Computed values

When Rb4Ca3WO8 [P63/mmc] is calculated with r2SCAN+rVV10, the mass per unit volume is 5.03 g cm⁻³, the decomposition energy (negative if stable) is 105 meV atom⁻¹ and the cohesive energy of the solid is 5.01 eV per atom.